Calculated properties

Σ3 [1-10] asymmetric tilt grain boundary with (44-5)/(-2-27) boundary planes in fcc Rh
functional: GGA-PBEsol
remark: the same calculation in r2SCAN missed its lab check
GBE (grain boundary energy): 1.384 J/m^2

the Σ3 (331)/(5 5 11)[1-10] asymmetric tilt grain boundary in fcc Al
functional: RPBE
remark: the same calculation in r2SCAN missed its lab check
GBE (grain boundary energy): 0.207 J/m^2

Σ3 (441)/(225) ATGB with a [1-10] tilt axis in bcc-Mo
functional: GGA-PBEsol
remark: the same calculation in r2SCAN missed its lab check
GBE (grain boundary energy): 1.834 J/m^2

the Σ39 (752)[-111] symmetric tilt grain boundary in CsCl-type IrAl
functional: GGA-PBEsol
remark: not checked against measurements
GBE (grain boundary energy): 1.410 J/m^2

asymmetric 48.2° grain boundary (5 -7 1)/(-1 -1 1) (Σ15) in fcc Ir
functional: r²SCAN
remark: not checked against measurements
grain boundary energy (γ_gb): 1.7 J/m^2

bcc W Σ19[-111](532) STGB
functional: GGA-PBEsol
remark: the same calculation in r2SCAN missed its lab check
GBE (grain boundary energy): 2.200 J/m^2

asymmetric 21.8° grain boundary (1 -5 3)/(1 -17 5) (Σ21) in CsCl-type RuAl
functional: GGA-PBEsol
remark: not checked against measurements; a lower structure may exist
grain boundary energy (γ_gb): 1.7 J/m^2

Σ57 (445)[1-10] symmetric tilt grain boundary in fcc Cu
functional: RPBE
remark: the same calculation in r2SCAN missed its lab check; a lower structure may exist; may depend on the cell's size
GBE (grain boundary energy): 0.475 J/m^2

Σ67 (337)[1-10] symmetric tilt grain boundary in rock-salt TiN
functional: RPBE
remark: not checked against measurements
GBE (grain boundary energy): 2.287 J/m^2

Σ51 (1 1 10)[1-10] symmetric tilt grain boundary in bcc Nb
functional: r²SCAN
remark: this method missed its lab check
grain boundary energy (γ_gb): 0.807 J/m^2
ΔV/A: 0.05 Å

hcp Ru bicrystal boundary of symmetric tilt type, GB plane (40-41), tilt axis [1-210]
functional: r²SCAN
remark: this method missed its lab check
grain boundary energy (γ_gb): 1.8 J/m^2
ΔV/A: 0.23 Å